Computed values

Crystal	System	Theory	Remark	¹⁷O QCC (C_Q) [MHz]
a-InGaZnO4 cooled at a rate of 270 × 10¹² K/s	O atom (bonded to 1 In, 1 Ga and 1 Zn; 3.89 Å from the defect) at interstitial H (charge -1; as H on metal; nearest metals Zn at 1.7 Å, In at 1.8 Å, Zn at 2.9 Å, Ga at 3.2 Å and In at 3.4 Å)	HSE06 on r²SCAN geometries	such values missed their lab check; a learned potential made the glass; usually not the lowest form at this charge; includes a lasting rearrangement of the glass; the sign means little, as η is near 1	5.18